DFT results

Si44O66 model of amorphous SiOₓ with x = 1.5, reaction Si-O + H2O → Si-OH + H-O of one molecule with one Si-O bond, at one 1.64 Å bond picked for a low transition state, with the attacked Si bonded to 3 O and 1 Si, and the leaving O to 2 Si at an angle of 141° to the bond, at the transition state by r2SCAN+rVV10 (remark: the glass is a bond-switching model) => Bader charge of the attacked Si 2.54 e, Bader charge of the leaving O -1.55 e, Bader charge of the molecule's O -1.40 e, Bader charge of the transferred H 0.65 e
SiO2 in non-crystalline form, reaction Si-O + H2 → Si-H + H-O of one molecule with one Si-O bond, at one 1.63 Å bond picked as typical, with the attacked Si bonded to 4 O, and the leaving O to 2 Si at an angle of 128° to the bond, at the transition state by r2SCAN+rVV10 (remark: a learned potential made the glass) => Bader charge of the attacked Si 3.20 e, Bader charge of the leaving O -1.53 e, Bader charge of the molecule's attacking H -0.59 e, Bader charge of the transferred H 0.54 e
amorphous Si2N2O, reaction Si-N + H2O → Si-OH + H-N of one molecule with one Si-N bond, at one 1.75 Å bond picked as typical, with the attacked Si bonded to 4 N, and the leaving N to 3 Si at angles of 90° and 151° to the bond, in the product by r2SCAN+rVV10 (remark: a learned potential made the glass) => Bader charge of the attacked Si 3.15 e, Bader charge of the leaving N -1.99 e, Bader charge of the molecule's O -1.46 e, Bader charge of the transferred H 0.44 e
hydrogenated amorphous silicon carbon nitride (SiCN:H) with 39 at.% H (model composition Si36N22C28H54), reaction Si-CH3 + HBr → Si-Br + CH4 of one molecule with one Si-CH3 bond, at one 1.86 Å bond picked as typical, with the attacked Si bonded to 2 N and 2 C, and the leaving C to 3 H and 1 Si at angles of 110°, 111° and 112° to the bond, at the transition state by r2SCAN+rVV10 (remark: the glass is a bond-switching model) => Bader charge of the attacked Si 2.79 e, Bader charge of the leaving C -0.11 e, Bader charge of the molecule's Br -0.74 e, Bader charge of the transferred H -0.06 e
fluorosilicate glass (SiOF) with 7% F (modelled as Si36F8O68), reaction Si-F + NH3 → Si-NH2 + HF of one molecule with one Si-F bond, at one 1.58 Å bond picked for a low transition state, with the attacked Si bonded to F at 1.58, O at 1.60, O at 1.61 and O at 1.62 Å, and the leaving F to Si at 1.58 Å, the 1st of 2 such, in the product by r2SCAN+rVV10 (remark: the glass is a bond-switching model) => Bader charge of the attacked Si 3.23 e, Bader charge of the molecule's N -1.63 e
a-SiO2 (1 OH per 6 Si, Si36O75H6 supercell), reaction Si-OH + H2 → Si-H + H2O of one molecule with one Si-OH bond, at one 1.62 Å bond picked as typical, with the attacked Si bonded to 4 O, and the leaving O to 1 H and 1 Si at an angle of 124° to the bond, in the product by r2SCAN+rVV10 (remark: the glass is a bond-switching model) => Bader charge of the attacked Si 3.12 e, Bader charge of the molecule's attacking H -0.66 e
hydrogenated a-SiC containing 42 atom % H (Si40C44H60 supercell), reaction Si-CH3 + NH3 → Si-NH2 + CH4 of one molecule with one Si-CH3 bond, at one 1.85 Å bond picked for a low transition state, with the attacked Si bonded to 4 C, and the leaving C to 3 H and 1 Si at angles of 105°, 111° and 116° to the bond, in the product by r2SCAN+rVV10 (remark: the glass is a bond-switching model) => Bader charge of the attacked Si 2.88 e, Bader charge of the molecule's N -1.64 e
porous organosilicate glass (SiCOH) with a CH3:Si ratio of 2:3 (Si27C18O45H54 model), reaction Si-O + H2O → Si-OH + H-O of one molecule with one Si-O bond, at one 1.63 Å bond picked as typical, with the attacked Si bonded to 3 O and 1 C, and the leaving O to 2 Si at an angle of 133° to the bond, with the molecule beside it, before it reacts by r2SCAN+rVV10 (remark: the glass is a bond-switching model) => Bader charge of the attacked Si 3.15 e, Bader charge of the leaving O -1.64 e, Bader charge of the molecule's O -1.26 e, Bader charge of the transferred H 0.61 e
MgSiO3 in non-crystalline form, reaction Si-O + HF → Si-F + H-O of one molecule with one Si-O bond, at one 1.59 Å bond picked for a low transition state, with the attacked Si bonded to 4 O, and the leaving O to 1 Si and 2 Mg at angles of 90° and 135° to the bond, at the transition state by r2SCAN+rVV10 (remark: a learned potential made the glass; other bonds change too; the highest of 2 saddles; the attacked bond doesn't fully break) => Bader charge of the attacked Si 3.22 e, Bader charge of the leaving O -1.53 e, Bader charge of the molecule's F -0.85 e, Bader charge of the transferred H 0.67 e
hydrogenated amorphous silicon carbonitride (SiCN:H) with 21% H (modelled as Si46N32C26H28), reaction Si-H + NH3 → Si-NH2 + H2 of one molecule with one Si-H bond, at one 1.48 Å bond picked as typical, with the attacked Si bonded to 1 H, 1 N and 2 C, and the leaving H to 1 Si, in the product by r2SCAN+rVV10 (remark: the glass is a bond-switching model) => Bader charge of the attacked Si 2.91 e, Bader charge of the molecule's N -1.64 e
amorphous silicon oxycarbide with 9% C and no H (modelled as Si42C10O64), reaction Si-O + H2O → Si-OH + H-O of one molecule with one Si-O bond, at one 1.63 Å bond picked as typical, with the attacked Si bonded to 4 O, and the leaving O to 2 Si at an angle of 134° to the bond, in the product by r2SCAN+rVV10 (remark: the glass is a bond-switching model; the attacked bond doesn't fully break) => Bader charge of the attacked Si 3.26 e, Bader charge of the leaving O -1.51 e, Bader charge of the molecule's O -1.44 e, Bader charge of the transferred H 0.69 e
phosphosilicate glass with one P to eight Si (modelled as Si32P4O74), reaction Si-O + H2O → Si-OH + H-O of one molecule with one Si-O bond, at one 1.62 Å bond picked as typical, with the attacked Si bonded to 4 O, and the leaving O to 2 Si at an angle of 137° to the bond, with the molecule beside it, before it reacts by r2SCAN+rVV10 (remark: the glass is a bond-switching model) => Bader charge of the attacked Si 3.26 e, Bader charge of the leaving O -1.63 e, Bader charge of the molecule's O -1.26 e, Bader charge of the transferred H 0.61 e
Si44N62H26 model of a-SiN:H with 20% hydrogen content, reaction Si-N + H2O → Si-OH + H-N of one molecule with one Si-N bond, at one 1.8 Å bond picked as typical, with the attacked Si bonded to 4 N, and the leaving N to 3 Si at angles of 113° and 140° to the bond, at the transition state by r2SCAN+rVV10 (remark: the glass is a bond-switching model; the attacked bond doesn't fully break) => Bader charge of the attacked Si 3.08 e, Bader charge of the leaving N -2.17 e, Bader charge of the molecule's O -1.37 e, Bader charge of the transferred H 0.56 e
Si4O5N2 in non-crystalline form, reaction Si-N + NH3 → Si-NH2 + H-N of one molecule with one Si-N bond, at one 1.71 Å bond picked as typical, with the attacked Si bonded to 4 N, and the leaving N to 3 Si at angles of 113° and 129° to the bond, in the product by r2SCAN+rVV10 (remark: a learned potential made the glass; other bonds change too; the attacked bond doesn't fully break) => Bader charge of the attacked Si 3.10 e, Bader charge of the leaving N -2.08 e, Bader charge of the molecule's N -1.62 e, Bader charge of the transferred H 0.48 e
OSG network (SiCOH) of composition Si32C16O48H32 whose bridging units are 25% CH2, reaction Si-O + HBr → Si-Br + H-O of one molecule with one Si-O bond, at one 1.62 Å bond picked for a low product, with the attacked Si bonded to 4 O, and the leaving O to 2 Si at an angle of 131° to the bond, in the product by r2SCAN+rVV10 (remark: the glass is a bond-switching model) => Bader charge of the attacked Si 3.16 e, Bader charge of the leaving O -1.49 e, Bader charge of the molecule's Br -0.71 e, Bader charge of the transferred H 0.66 e
amorphous SiBCN with 8% H (modelled as Si28B24N54C8H10), reaction Si-N + H2 → Si-H + H-N of one molecule with one Si-N bond, at one 1.75 Å bond picked as typical, with the attacked Si bonded to 4 N, and the leaving N to 1 B and 2 Si at angles of 109° and 129° to the bond, before the molecule comes by r2SCAN+rVV10 (remark: the glass is a bond-switching model) => Bader charge of the attacked Si 3.08 e, Bader charge of the leaving N -2.28 e
organosilicate glass (SiCOH) with CH3/Si = 1/3 (Si30C10O55H30 model), reaction Si-O + H2O → Si-OH + H-O of one molecule with one Si-O bond, at one 1.62 Å bond picked for a low transition state, with the attacked Si bonded to 4 O, and the leaving O to 2 Si at an angle of 122° to the bond, before the molecule comes by r2SCAN+rVV10 (remark: the glass is a bond-switching model) => Bader charge of the attacked Si 3.26 e, Bader charge of the leaving O -1.63 e
hydrogenated amorphous silicon, with 10% H (modelled as H12Si108), reaction Si-Si + NH3 → Si-NH2 + H-Si of one molecule with one Si-Si bond, at one 2.45 Å bond picked for a low product, with the attacked Si bonded to 1 H and 3 Si, and the leaving Si to 4 Si at angles of 109°, 119° and 122° to the bond, with the molecule beside it, before it reacts by r2SCAN+rVV10 (remark: a learned potential made the glass; other bonds change too) => Bader charge of the attacked Si 0.55 e, Bader charge of the leaving Si 0.03 e, Bader charge of the molecule's N -1.32 e, Bader charge of the transferred H 0.44 e
Si40O70 model of amorphous SiOₓ with x = 1.75, reaction Si-Si + HF → Si-F + H-Si of one molecule with one Si-Si bond, at one 2.37 Å bond picked for a low transition state, with the attacked Si bonded to 3 O and 1 Si, and the leaving Si to 3 O and 1 Si at angles of 107°, 110° and 112° to the bond, at the transition state by r2SCAN+rVV10 (remark: the glass is a bond-switching model; other bonds change too; the highest of 2 saddles; a higher saddle may lie on the way) => Bader charge of the attacked Si 3.06 e, Bader charge of the leaving Si 3.07 e, Bader charge of the molecule's F -0.74 e, Bader charge of the transferred H -0.59 e
amorphous Na2Si2O5, reaction Si-O + H2O → Si-OH + H-O of one molecule with one Si-O bond, at one 1.58 Å bond picked as typical, with the attacked Si bonded to 4 O, and the leaving O to 1 Si and 3 Na at angles of 92°, 108° and 132° to the bond, in the product by r2SCAN+rVV10 (remark: a learned potential made the glass; other bonds change too; the attacked bond doesn't fully break) => Bader charge of the attacked Si 3.25 e, Bader charge of the leaving O -1.46 e, Bader charge of the molecule's O -1.46 e, Bader charge of the transferred H 0.62 e
HfSiO4 in non-crystalline form, reaction Si-O + H2 → Si-H + H-O of one molecule with one Si-O bond, at one 1.62 Å bond picked as typical, with the attacked Si bonded to 4 O, and the leaving O to 2 Si at an angle of 133° to the bond, at the transition state by r2SCAN+rVV10 (remark: a learned potential made the glass) => Bader charge of the attacked Si 3.20 e, Bader charge of the leaving O -1.49 e, Bader charge of the molecule's attacking H -0.55 e, Bader charge of the transferred H 0.48 e
Zn2SiO4 in non-crystalline form, reaction Si-O + H2O → Si-OH + H-O of one molecule with one Si-O bond, at one 1.6 Å bond picked for a low transition state, with the attacked Si bonded to 4 O, and the leaving O to 1 Si and 1 Zn at an angle of 109° to the bond, at the transition state by r2SCAN+rVV10 (remark: a learned potential made the glass; other bonds change too; the highest of 2 saddles) => Bader charge of the attacked Si 3.22 e, Bader charge of the leaving O -1.46 e, Bader charge of the molecule's O -1.29 e, Bader charge of the transferred H 0.68 e
amorphous silicon nitride with excess silicon and 13 at.% incorporated H (SiN:H, simulated as Si52N56H16), reaction Si-N + H2 → Si-H + H-N of one molecule with one Si-N bond, at one 1.79 Å bond picked for a low product, with the attacked Si bonded to 3 N and 1 Si, and the leaving N to 3 Si at angles of 111° and 128° to the bond, before the molecule comes by r2SCAN+rVV10 (remark: the glass is a bond-switching model) => Bader charge of the attacked Si 1.93 e, Bader charge of the leaving N -2.28 e